DFT results

PET-OMAD-S (machine-learned potential) predicts that Li6BiSb (P4/mmm) has an energy of mixing from Li3Sb and Li3Bi in the Fm-3m structure of 1.714 meV/atom.